DFT results

Ir8MnRe (P4/m, #83), magnetic configuration: parallel by HSE06 → largest single-site spin moment (m_max) 3.915 μB
Ba2FeNbO6 (Fm-3m, #225) by r²SCAN (remark: not the ground state) → largest single-site spin moment (m_max) 4.119 μB
Ba2MnB2O6 (C2/m), spins alternating (010) planes by HSE06 → largest single-site spin moment (m_max) 4.598 μB
Ag2RuBr6 (R-3) by LDA → largest single-site spin moment (m_max) 0.520 μB
INU, nanosheet by PBEsol+SOC → largest single-site spin moment (m_max) 1.558 μB, magnitude of the largest atomic orbital magnetic moment 1.587 μB
LiCrS2 (C2/m), at 6 GPa by HSEsol → largest single-site spin moment (m_max) 2.925 μB [lab value: LiCrS2 (phase not stated) at ambient pressure: ordered moment 2.26 μB (for Cr, 4.2 K)]
Hf3VO8 (P-4m2) by optB88-vdW → largest single-site spin moment (m_max) 1.040 μB
Ba2FeO6Pb (Fm-3m, #225) by HSE12s (remark: not the ground state) → largest single-site spin moment (m_max) 3.924 μB
Li3Dy (Fm-3m) by LDA → largest single-site spin moment (m_max) 4.570 μB
MnO6PdPt (P-31m, #162) by revPBE0 (remark: not the ground state) → largest single-site spin moment (m_max) 3.192 μB
FeCoAl4O8 (F-43m) by HSE06 (remark: not the ground state) → largest single-site spin moment (m_max) 3.629 μB
VGeO4 (I41md) by LDA+U → largest single-site spin moment (m_max) 1.020 μB
Cl2CrFIn (P4/mmm, #123), magnetic configuration: parallel by HISS → largest single-site spin moment (m_max) 3.119 μB
BaIrO4Rb2 (I-4m2, #119), using the K2BaIrO4 cell parameters by PBEsol → largest single-site spin moment (m_max) 1.533 μB
AsGeNiZr (P4/nmm, #129), 2 GPa by LDA → largest single-site spin moment (m_max) 0.000 μB
Cu2FeAlO4 (P-31m) by HSE06 (remark: doubtful: the run may have ended in a false, metastable or unconverged electronic or spin state) → largest single-site spin moment (m_max) 4.199 μB
O7Si2Ti2 (C2/m, #12) by r²SCAN (remark: doubtful: it relaxed to a cell whose proportions differ from the given one's by over 8%) → largest single-site spin moment (m_max) 0.905 μB
Sr2CoZnO2S2 (P3m1), on the lattice of Sr2CoZnO2Se2 by PBEsol → largest single-site spin moment (m_max) 2.282 μB
BaInO6Ti2 (Cm, #8) by HSE06 → largest single-site spin moment (m_max) 0.362 μB
Cl6FeTl (R-3, #148), magnetic ordering: 120° spiral by HSE06 → largest single-site spin moment (m_max) 4.071 μB, relative energy ΔE (FM start = 0) -8.521 meV per Fe atom
MgO5V2 (Cmcm, #63), +2.4% strain along [001], no Poisson relaxation by r²SCAN → largest single-site spin moment (m_max) 1.028 μB, E(ε) − E(0) 3.386 meV atom⁻¹, applied uniaxial stress (σ > 0 for tension) 3.943 GPa
BaNiO8Te2 (R-3, #148), ++− spin pattern by r²SCAN → largest single-site spin moment (m_max) 1.628 μB, energy measured from the state obtained with initially parallel spins 0.818 meV per Ni atom
Cu2MnS3SeSi (Cm, #8) by HSE06 → largest single-site spin moment (m_max) 4.460 μB
GaU (Cmmm, #65), input structure: Cmmm, No. 65 by HSE06 (remark: doubtful) → largest single-site spin moment (m_max) 2.258 μB
K2NiO4Pb (P2/m, #10), antiferromagnetic order between adjacent (010) planes by GAM → largest single-site spin moment (m_max) 1.503 μB
FePd3 (Pmmn, #59), uudd state by LDA → largest single-site spin moment (m_max) 3.203 μB, relative energy ΔE (FM start = 0) 87.41 meV per Fe atom [lab value: FePd3 (phase not stated): ordered moment 3 μB (for Fe)]
FeZn6 (Fm-3m, #225), +2% equibiaxial strain in (111) by r²SCAN (remark: doubtful) → largest single-site spin moment (m_max) 2.218 μB
Ba2CuO7Si2 (P-42_1m, #113), 4 GPa by HSE06 → largest single-site spin moment (m_max) 0.781 μB
F6HgV (R-3, #148) by HSE06 → largest single-site spin moment (m_max) 0.966 μB
CuO7S2 (P-1, #2) by PBEsol+SOC → largest single-site spin moment (m_max) 0.664 μB, magnitude of the largest atomic orbital magnetic moment 0.085 μB
MnPtO4 (C2/m) by PBEsol+SOC → largest single-site spin moment (m_max) 2.836 μB, magnitude of the largest atomic orbital magnetic moment 0.013 μB
Mn2Hg2SeTe3 (Cm) by HSE06 → largest single-site spin moment (m_max) 4.514 μB